When electron-impact ion-pair formation from gas-phase MoOI2 giving MoI2⁺ and O⁻ is calculated with ωB97M-V//ωB97X-D3(BJ) (remark: not checked against measurements), the thermochemical threshold Eth(0 K) is 13.28 eV. We ran PBE0-D3(BJ)//ωB97X-D3(BJ) on the ionizing electron–BH2(PH3) collision in the gas phase that yields the BH2 cation, a neutral PH3 fragment and 2 free electrons (remark: not checked against measurements) and found that its thermochemical threshold Eth(0 K) is 10.14 eV. We ran r2SCAN-D4//ωB97X-D3(BJ) on the gas-phase ion-pair formation e⁻ + GaCl(OMe) → Ga(OMe)⁺ + Cl⁻ + e⁻ (remark: not checked against measurements) and found that its thermochemical threshold Eth(0 K) is 7.74 eV. We ran PBE0-D3(BJ)//ωB97X-D3(BJ) on dissociative electron ionisation of isolated Si(NCO)3 (products: Si(NCO)2, NCO⁺, 2 e⁻) (remark: not checked against measurements) and found that its thermochemical threshold Eth(0 K) is 15.13 eV.